PBEsol with the coupling to phonons run on TiAl3-type NbGa3 finished: Sommerfeld coefficient γ = 1.92 mJ/(mol K²)